Computed values

RuO2(110)-supported Pt_2 cluster (bare support), lowest-energy flat-lying configuration by GGA-PBEsol (remark: the slab's magnetism may be an artefact) -> shortest Pt-Pt distance within the cluster 2.41 Å, shortest distance to a surface O atom 1.98 Å, net Bader charge on the cluster 0.40 e, net Hirshfeld spin moment on the cluster 0.0 μB, adhesion energy against the free cluster frozen in this shape (positive if bound) 4.94 eV